DFT results

formula; symmetry; case; functional; remark; result
Cs2NaTlF6; Fm-3m; -; r²SCAN; -; "lowest optical phonon at the zone centre (negative if imaginary) 71.33 cm⁻¹; mean electronic relative permittivity 2.367; long-wavelength refractive index (mean over directions) 1.538; birefringence (extraordinary less ordinary index) 0.000"
CsSnTeS2; P1; -; r²SCAN; -; "lowest optical phonon at the zone centre (negative if imaginary) 35.65 cm⁻¹; mean electronic relative permittivity 5.065; long-wavelength refractive index (mean over directions) 2.251"
monoclinic CaZrGeO5; C2/c, #15; -1.6% biaxial strain in the (001) plane; DD-RSH-CAM; -; calculated band gap 7.57 eV
hexagonal CsNaS; P-6m2, #187; -; vdW-DF-cx; without LO-TO splitting; highest zone-center phonon frequency 252 cm-1